According to mBEEF, a neutral $\mathrm{v_{Y}}$ center in Ga$_{3}$RuY$_{3}$Ge$_{2}$ (No. 157) (27-atom cell, from the pure elements) (remark: doubtful: it includes the strain energy of another functional's geometry) has a defect formation enthalpy ΔH$_{f}$ of 3.62 eV.

At the r²SCAN level, a neutral $\mathrm{v_{Pd}}$ center in Bi$_{2}$Pd$_{4}$Hf$_{3}$Sb$_{2}$ (No. 42) (33-atom cell, from the pure elements) shows a defect formation enthalpy ΔH$_{f}$ of 1.92 eV.

At the MACE-MPA-0 (machine-learned potential) level, a neutral $\mathrm{v_{Ag}}$ center (next to 7 Ag and 3 Sb) in Ag$_{3}$BaSb$_{2}$ (No. 2) (24-atom cell, from the pure elements) shows a defect formation enthalpy ΔH$_{f}$ of 0.22 eV.

According to GGA-PBEsol, a neutral Rh-on-Zr antisite in Zr2TaRh (P4/mmm) (32-atom cell, from the pure elements) has a defect formation enthalpy ΔH$_{f}$ of 0.04 eV.

At the PET-MAD-S 1.6 (machine-learned potential) level, a neutral $\mathrm{Pd_{Lu}}$ center in PdLuAs (No. 157) (27-atom cell, from the pure elements) shows a defect formation enthalpy ΔH$_{f}$ of 2.80 eV.

At the HSE level, a neutral $\mathrm{Ge_{Sn}}$ center in SnGeSi$_{4}$ (No. 119) (30-atom cell, from the pure elements) (remark: doubtful: it includes the strain energy of another functional's geometry) shows a defect formation enthalpy ΔH$_{f}$ of -0.38 eV.

According to HSE, a neutral $\mathrm{v_{O}}$ center in Ni$_{2}$GdO$_{4}$ (No. 88) (28-atom cell, from the pure elements) (remark: doubtful: it includes the strain energy of another functional's geometry) has a defect formation enthalpy ΔH$_{f}$ of 2.17 eV.

According to GGA-PBEsol, a neutral $\mathrm{O_{i}}$ center in ordered MoS$_{0.5}$Te$_{1.5}$ (No. 156) (24-atom cell, from the pure elements) (remark: doubtful: it includes the strain energy of another functional's geometry) has a defect formation enthalpy ΔH$_{f}$ of 0.68 eV.

At the PET-OMat-S (machine-learned potential) level, a neutral $\mathrm{As_{Ga}}$ center (site 1 of 7) in Ga$_{7}$P$_{3}$As$_{4}$ (No. 160) (42-atom cell, from the pure elements) shows a defect formation enthalpy ΔH$_{f}$ of 1.94 eV.

At the GFN1-xTB (tight binding) level, a neutral $\mathrm{v_{Si}}$ center in Si (No. 206) (32-atom cell, from the pure elements) shows a defect formation enthalpy ΔH$_{f}$ of 1.34 eV. Experiment gives Si (Fd-3m) a vacancy formation energy of 3.6 eV (error 0.2 eV).

According to LDA, a neutral $\mathrm{v_{S}}$ center (site 2 of 2) in ordered PbS$_{0.75}$Se$_{0.25}$ (No. 166) (32-atom cell, from the pure elements) (remark: doubtful: it includes the strain energy of another functional's geometry) has a defect formation enthalpy ΔH$_{f}$ of 2.60 eV.

At the GGA-PBEsol level, a neutral $\mathrm{v_{Zr}}$ center (site 2 of 2) in ordered Zr$_{0.8}$Ti$_{0.2}$In (No. 123) (40-atom cell, from the pure elements) shows a defect formation enthalpy ΔH$_{f}$ of 1.52 eV.

According to r²SCAN, a neutral Zn interstitial in Cu3AsS4 (P-43m) (32-atom cell, from the pure elements) (remark: doubtful: a label or description may not fit the structure that was computed) has a defect formation enthalpy ΔH$_{f}$ of 0.34 eV.

At the r²SCAN+D3(BJ)-ATM level, a neutral $\mathrm{v_{Rh}}$ center in Rh$_{3}$Ti$_{4}$ (No. 148) (28-atom cell, Rh-rich) shows a defect formation enthalpy ΔH$_{f}$ of 2.34 eV.

At the GGA-PBEsol level, a neutral $\mathrm{v_{Ga}}$ center in Ga$_{2}$Zn$_{2}$Pt$_{2}$Mg (No. 166) (28-atom cell, from the pure elements) shows a defect formation enthalpy ΔH$_{f}$ of 1.39 eV.

According to vdW-DF2, a neutral $\mathrm{H_{i}}$ center in Ga$_{3}$Y$_{10}$Sb$_{3}$ (No. 189) (32-atom cell, from the pure elements) (remark: doubtful: it includes the strain energy of another functional's geometry) has a defect formation enthalpy ΔH$_{f}$ of -0.94 eV.